First-principles data

PET-MAD-S 1.6 (machine-learned potential) run on CsRb2Ag3Sb2 (R-3m, no. 166) finished: C44 = 11.45 GPa, highest Gamma-point phonon wavenumber of the calculated cell = 194.9 1/cm, Poisson's ratio (Voigt–Reuss–Hill average) = 0.301, longitudinal sound speed in the polycrystalline material = 2.370 km s⁻¹, polycrystalline shear wave velocity = 1.265 km s⁻¹, Debye temperature ΘD from the average sound velocity = 128.7 K
HSE06 run on Ta3Mo (P21/m, no. 11) (remark: doubtful: it includes the strain energy of another functional's geometry) finished: formation enthalpy = -0.1 eV/atom
HSE06 run on uranyl metaborate, nanosheet finished: computed width of the largest electronic gap close to EF = 4.969 eV, computed energy separation between the highest filled and lowest empty states = 4.969 eV
MS-B86bl run on Na12Np4O15N (Cmm2, no. 35) finished: largest on-site spin moment = 2.123 μB
PBEsol run on V3MnGa2C2 (P3m1) finished: unit-cell edge length a = 2.898 Å, c-axis lattice parameter = 12.53 Å
HISS run on Lu2O3 (R-3c) finished: computed band gap = 6.7 eV; vs measured: Lu2O3 (Ia-3): band gap = 5.5 eV
PBEsol run on MgIrCoAl (F-43m), (110) surface, 16.8 Å film finished: E_surf = 2.1 J m-2
PBEsol run on Ta3Nb2Au (P4/mmm, no. 123) finished: bulk modulus B0 = 204 GPa
rev-vdW-DF2 run on TiPtCu4 (F-43m), Ta substituting for Ti, 1 in 4 (remark: doubtful: it includes the strain energy of another functional's geometry) finished: substitution energy E_sub = 0.6 eV
PET-MAD-S 1.6 (machine-learned potential) run on PtAuAgZn(110) (P4mm, no. 99), slab thickness = 6.1 Å finished: E_surf = 1.3 J m-2
r²SCAN run on ordered Ta0.5Nb0.5As0.125P0.875 (Cm, no. 8), Ta_Nb^0 defect (site 3 of 4), supercell of 32 atoms finished: mean radial displacement of the defect's first coordination shell (positive outward) = -0.004 Å, maximum host-atom displacement = 0.006 Å
N12 run on Cr2Rh5, (001)-oriented film, ~10 Å slab cut parallel to the {11-23} planes of the hexagonal parent structure finished: density of states within about 0.2 eV of the Fermi energy = 1.331 states/eV per atom, electron spin polarization in an energy window around EF = 9.46 %, largest on-site spin moment = 2.157 μB
HSE06 run on B1 gallium nitride, Cr_Ga defect, site fraction 1/27 finished: computed width of the largest electronic gap close to EF = 2.122 eV, computed energy separation between the highest filled and lowest empty states = 2.122 eV, net magnetic moment of the simulation cell (spin only) = 3 μB, largest on-site spin moment = 2.693 μB; vs measured: undoped GaN (hexagonal): band gap = 3.4 eV (298 K, direct, approximate)
PBEsol run on Ti4Co7Ge3Si3 (R3m, no. 160), V_Ti^0 defect (12-fold site), supercell size: 34 atoms, reference: pure elements finished: formation energy E_f = 3.1 eV
vdW-DF2 run on La8Ge5Sb (I-4, no. 82), Sb_Ge^0 defect (site 2 of 2), supercell of 28 atoms finished: density of states within about 0.4 eV of the Fermi energy = 0.735 states/eV per atom
PBEsol run on Pt2Si (P31m), Re substituting for Pt (4-fold site), 1 in 18 finished: density of states within about 0.4 eV of the Fermi energy = 0.324 states/eV per atom